Calculated properties

| compound | symmetry | system | functional | result |
|---|---|---|---|---|
| SrP15 (1-10) | P-1, triclinic | top layer half a layer of Sr, then P | r2SCAN+rVV10 | surface relaxation Δz of the outer Sr atoms (relative to the slab center, outward positive) -0.48 angstrom |
| Pd5Ge (001) | C2/m, monoclinic | top layer half a layer of Pd, then Pd and Pd | r2SCAN | surface relaxation Δz of the outer Pd atoms (relative to the slab center, outward positive) -0.53 angstrom |
| ZrMo2O8 (110) | C2/c, monoclinic | top layer O, then half a layer of Mo, O, O, 2 O and MoO | r2SCAN | surface relaxation Δz of the outer O atoms (relative to the slab center, outward positive) -0.54 angstrom |
| double perovskite Sr2InTaO6 (010) | - | top layer O, then O and SrO | r2SCAN | surface relaxation Δz of the outer O atoms (relative to the slab center, outward positive) -0.28 angstrom |